DFT results

At the HISS + one-dimensional multiphonon theory with HSE06 coupling level, an interstitial H atom in monoclinic HfO<sub>2</sub> (net spin 1 μB at charge 0 and 0 μB at charge -1) (remark: one charge is never the lowest (negative U); one vibration describes it poorly; depends on where the coupling is taken; such values missed their lab check badly, and real capture can be far faster) shows a direct nonradiative multiphonon electron capture cross section at T = 300 K, initial charge state 0 of 9.5e-18 cm².